r2SCAN with spin–orbit coupling gives holes in CaAl2As2O7 (R32) (remark: The holes are so heavy that they may hop rather than move in bands, which the calculation assumes) a thermoelectric power (TEP) at 900 K with doping of 1e+18 per cubic centimetre of 889 uV/K, a thermoelectric power (TEP) at 900 K with doping of 1e+19 per cubic centimetre of 691 uV/K, a thermoelectric power (TEP) at 900 K with doping of 1e+20 per cubic centimetre of 492 uV/K and a thermoelectric power (TEP) at 900 K with doping of 1e+21 per cubic centimetre of 292 uV/K.
r2SCAN+rVV10 gives copper(II) carbodiimide (Cmcm) an avg. on-site spring constant k of Cu of 170 N/m, an avg. on-site spring constant k of C of 824 N/m and an avg. on-site spring constant k of N of 485 N/m.